MS-B86bl predicts that cubic perovskite rubidium cadmium fluoride has a ΔHf of -2.30 eV/atom. PBEsol+D3 predicts that zincblende magnesium selenide has an atomic volume of 25.9 Å3/atom.